Computed values

## Mn3Fe2NiAl6 (space group Cmmm)
LDA results
remark: doubtful: it includes the strain energy of another functional's geometry
energy of mixing from MnFeAl2 and MnNiAl2 in the P4/mmm structure: -16.74 meV/atom

## HfZrMoN3 (space group P-6m2)
vdW-DF3-opt1 results
density of states within about 0.4 eV of the Fermi level: 0.550 states/eV per atom